2H-aluminum nitride, (C_{N} + O_{N}) complex, charge +1, spin 1/2, about C1 symmetry, nucleus: N with 4 Al at 1.89 to 1.91 Å, 3.0 Å from the atom with the most spin by r2SCAN on HSE06 geometries (remark: in a test radical the isotropic part was over 25% off the all-electron value) => isotropic ¹⁴N hyperfine coupling a 8.83 MHz, axial ¹⁴N hyperfine coupling b (A∥ = a + 2b) 3.80 MHz